| compound | case | functional | remark | result |
|---|---|---|---|---|
| surface-hydroxylated (0001) α-Al₂O₃ (areal density of bridging OH = 15.3 nm⁻²) | Cl atom (in HCl, which has no bond to the surface; bonded to H; accepting an H bond from O, donating an H bond to O) of reacted PCl3 (split into Cl2P (on O) and HCl (with H from the slab, with no bond to the surface)), coverage 0.73 per nm² | r2SCAN ΔSCF on r2SCAN+rVV10 geometries | its lab check passed, but had no case like this; other products may be lower | Cl 2p3/2 binding energy (referenced to the vacuum level of the adsorbate-free surface, calibrated to one measured line) 202.93 eV |
| pristine Co(0001) | Cl atom (in Cl3MoO; bonded to Mo, and to Co of the surface; one of 2 alike) of the adsorbed product of the step MoOCl4 → MoOCl3* + Cl*, coverage 1.19 per nm² | r2SCAN ΔSCF on r2SCAN+rVV10 geometries | its lab check passed, but had no case like this; the product may have lower forms | EB(Cl 2p3/2) (EF = 0, calibrated to one experimental line) 198.46 eV |
| p(2×1)-O/Mo(110) (0.5 ML, threefold hollow) | Cl atom (in Cl3Ti; bonded to Ti, and to Mo of the surface) of the adsorbed product of the step TiCl4 → TiCl3* + Cl*, coverage 0.89 per nm² | PBEsol ΔSCF on r2SCAN+rVV10 geometries | its lab check passed, but had no case like this; the product may have lower forms | EB(Cl 2p3/2) (EF = 0, calibrated to one experimental line) 198.83 eV |
| adsorbate-free β-Si₃N₄(0001) | Cl atom (bonded to Hf) of intact adsorbed HfCl4, coverage 0.67 per nm² | HSE06 ΔSCF on r2SCAN+rVV10 geometries | its lab check passed, but had no case like this; the surface is metastable, as it has a lower form; partly dissociated, with a bond stretched by over 18% | Cl 2p3/2 binding energy (referenced to the vacuum level of the adsorbate-free surface, calibrated to one measured line) 203.76 eV |